First-principles data

| Crystal | Space group | Case | Theory | Remark | Formation enthalpy [eV] |
|---|---|---|---|---|---|
| Y3TiGa12 | P4/mmm, No. 123 | neutral native gallium interstitial (Ga(i)), supercell size: 32 atoms, reference: pure elements | MACE-MPA-0 (machine-learned potential) | - | 0.3 |
| Hg3Zn5S6Se2 | P3m1, No. 156 | neutral selenium monovacancy (V(Se)) (site 1 of 2), supercell size: 48 atoms, reference: pure elements | r²SCAN+rVV10 | - | 0.6 |
| V12Al3Sn | Pmmm, No. 47 | neutral vanadium monovacancy (v(V)) (site 1 of 5), supercell size: 32 atoms, reference: pure elements | BEEF-vdW | doubtful: it includes the strain energy of another functional's geometry | 2.4 |
| AgCuHgGeSe4 | I-4, No. 82 | neutral selenium monovacancy (V(Se)), supercell size: 32 atoms, reference: pure elements | r²SCAN+SOC | doubtful: it includes the strain energy of another functional's geometry | 1.7 |
| Hf3Zr3PdSb2 | P31m, No. 157 | neutral palladium antisite on the antimony site (Pd(Sb)), supercell size: 27 atoms, reference: pure elements | r²SCAN | - | 1.8 |
| Ir3Rh2 | I4/mmm | neutral Ir vacancy (next to 4 Ir and 8 Rh), 25-atom cell, Rh-rich | HSE | doubtful: it includes the strain energy of another functional's geometry | 1.7 |
| Ta4MoSi3C8 | P3m1 | neutral Si vacancy (site 2 of 3), 48-atom cell, from the pure elements | HSE | doubtful: it includes the strain energy of another functional's geometry | 3.2 |
| Mg4Ag3Ge | R-3m, No. 166 | neutral magnesium monovacancy (V(Mg)) (14-fold site), supercell size: 32 atoms, reference: pure elements | OFR2 | doubtful: it includes the strain energy of another functional's geometry | 1.2 |
| Pd11Au4In9 | Cmmm, No. 65 | neutral indium monovacancy (V(In)) (10-fold site), supercell size: 48 atoms, reference: pure elements | GGA-PBEsol | - | 1.2 |
| In4Ga3AlSe8 | P-42m | neutral Ga vacancy (site 3 of 3), 32-atom cell, from the pure elements | r²SCAN | - | 3.4 |
| Sc3RhAu2 | P4/mmm, No. 123 | neutral rhodium monovacancy (V(Rh)), supercell size: 24 atoms, reference: pure elements | GGA-PBEsol | - | 2.4 |
| NbWGeSi3 | P4mm, No. 99 | neutral silicon antisite on the niobium site (Si(Nb)), supercell size: 24 atoms, reference: pure elements | r²SCAN | - | 4.8 |
| Ti5In2Sb | I4/mmm | neutral Sb interstitial, 32-atom cell, from the pure elements | GGA-PBEsol | - | 3.6 |
| Sr3AuIn3Ge2 | P31m, No. 157 | neutral germanium monovacancy (V(Ge)), supercell size: 27 atoms, reference: pure elements | HSE | doubtful: it includes the strain energy of another functional's geometry | 1.0 |
| Au6AgIn3 | P2_1/m, No. 11 | neutral silver antisite on the indium site (Ag(In)) (next to 7 Au and 1 In), supercell size: 40 atoms, reference: pure elements | SevenNet-0 (machine-learned potential) | - | 0.6 |
| La3AlO | Pm-3m | neutral Al-on-La antisite, 40-atom cell, from the pure elements | AM05 | doubtful: it includes the strain energy of another functional's geometry | 2.1 |
| Ni3AuInBi | P3m1 | neutral Ni vacancy (next to 2 Au, 3 Bi, 3 In and 6 Ni), 36-atom cell, from the pure elements | r²SCAN | - | -0.6 |
| BaCa3Al8 | Cm, No. 8 | neutral aluminum monovacancy (V(Al)) (site 1 of 6), supercell size: 36 atoms, reference: pure elements | optPBE-vdW | doubtful: it includes the strain energy of another functional's geometry | 0.9 |
| Ca2GaAl | Cmcm, No. 63 | neutral gallium antisite on the aluminum site (Ga(Al)), supercell size: 32 atoms, reference: pure elements | PET-OMat-S (machine-learned potential) | - | -0.2 |
| LaNiRuGe2 | I-4m2, No. 119 | neutral nickel antisite on the ruthenium site (Ni(Ru)), supercell size: 25 atoms, reference: pure elements | HSE | doubtful: it includes the strain energy of another functional's geometry | 0.3 |
| Ti5Mo3C2N2 | C2, No. 5 | neutral molybdenum monovacancy (V(Mo)) (next to 1 C and 2 N), supercell size: 36 atoms, reference: pure elements | BEEF-vdW | doubtful: it includes the strain energy of another functional's geometry | 2.6 |
| In7AlAs3Sb5 | P3m1, No. 156 | neutral antimony monovacancy (V(Sb)) (site 5 of 5), supercell size: 48 atoms, reference: pure elements | PET-OMat-S (machine-learned potential) | - | 1.8 |
| Ta4AuSiC2 | P-6m2, No. 187 | neutral gold monovacancy (V(Au)), supercell size: 32 atoms, reference: pure elements | HSE | doubtful: it includes the strain energy of another functional's geometry | 2.5 |
| Ba3NiSb2O9 | P-3m1, No. 164 | neutral barium monovacancy (V(Ba)) (site 1 of 2), supercell size: 30 atoms, reference: pure elements | r²SCAN | - | 9.7 |
| Zr4VCN4 | P1, No. 1 | neutral zirconium monovacancy (v(Zr)) (site 1 of 4), supercell size: 30 atoms, reference: pure elements | r²SCAN+D3(BJ)-ATM+SOC | doubtful: it includes the strain energy of another functional's geometry | 3.3 |
| Si2Te3 | - | neutral Si vacancy (4-fold site) in a sheet, 30-atom cell, Si-rich | GGA-PBEsol | - | 0.1 |
| Sc2IrBiO8 | Cmmm, No. 65 | neutral iridium antisite on the scandium site (Ir(Sc)), supercell size: 24 atoms, reference: pure elements | TM | not the ground state; doubtful: it includes the strain energy of another functional's geometry | 7.2 |
| Ta3NbC2N2 | P-6m2, No. 187 | neutral carbon monovacancy (V(C)), supercell size: 32 atoms, reference: pure elements | HSE | doubtful: it includes the strain energy of another functional's geometry | 1.3 |
| YSc5S6 | C2/m, No. 12 | neutral yttrium antisite on the scandium site (Y(Sc)) (site 2 of 3), supercell size: 36 atoms, reference: pure elements | GGA-PBEsol | - | -0.2 |
| Ti2NbGe2 | P4/mbm | neutral Nb-on-Ti antisite, 40-atom cell, from the pure elements | HSE | doubtful: it includes the strain energy of another functional's geometry | 0.1 |
| CaMg11Pd | P-1, No. 2 | neutral palladium antisite on the magnesium site (Pd(Mg)) (next to 2 Ca, 9 Mg and 1 Pd), supercell size: 26 atoms, reference: pure elements | AM05 | doubtful: it includes the strain energy of another functional's geometry | -1.1 |
| MgCd2S2Se | Cm | neutral Cd vacancy (site 4 of 4), 36-atom cell, from the pure elements | GGA-PBEsol | - | 3.5 |